At the PBEsol ΔSCF on r2SCAN+rVV10 geometries level, a surface Hf atom (bonded to 6 O; 0.8 Å below the adsorbate-free surface's top heavy atom) beside intact adsorbed pyridine on clean (001)-oriented monoclinic HfO₂ surface (surface coverage 0.95 nm⁻²) (remark: its lab check passed, but had no case like this; the surface is metastable, as it has a lower form; a bond of the surface opens; less sure for a transition metal in a compound) shows a Hf 4f7/2 core-level shift with respect to the substrate line of -0.17 eV.